[HSE06 hybrid DFT] Ta5Si3 (space group Fmmm), Sn substituting for Si (site 1 of 3), 1 in 12: substitutional energy = 1.68 eV
[MS-PBEl] ScAg5 (space group P4/mmm), Li substituting for Ag (next to 9 Ag and 1 Sc), 1 in 20: electronic DOS in a window of about ±0.4 eV centered on the Fermi energy = 0.406 states/eV per atom
[optB88-vdW] RuFeIr4 (space group #47): electronic DOS in a window of about ±0.4 eV centered on the Fermi energy = 1.044 states/eV per atom, spin polarisation near the Fermi level = -1.18 %, largest local magnetic moment (spin contribution) = 2.322 Bohr magnetons
[HSE03] Mn5Si3-type Zr5Si3, point defect In_{Si}, 1-in-12 replacement: electronic DOS in a window of about ±0.4 eV centered on the Fermi energy = 0.417 states/eV per atom
[DFT (PBEsol)] CdGa4Bi4S (space group #160): lowest q = 0 optical phonon frequency ν_opt (minus sign if imaginary) = 21.59 cm^-1
[SCAN+rVV10] Nb4TeSe3S4 (space group Pm) (remark: doubtful: it includes the strain energy of another functional's geometry): formation energy = -1.00 eV/atom
[HSE06 hybrid DFT] CdPbP2 (space group #122): calculated bandgap = 0.18 eV
[DFT (PBEsol)] W4Mn (space group #87): transverse elastic wave velocity in the polycrystal = 2.659 km s⁻¹, θD from elastic constants = 360.5 K